r2SCAN gives CaMgGe in P4/nmm a splitting of the top two valence bands of 0.00 eV.

r2SCAN+rVV10 gives FrLi2I3 in P-4m2 a splitting of the top two valence bands of 0.00 eV.

r2SCAN+rVV10 gives C15H12AuNO2 in P-1 a splitting of the top two valence bands of 0.25 eV.

r2SCAN+rVV10 predicts that C13H9IN2O2 in P-1 has a splitting of the top two valence bands of 0.00 eV.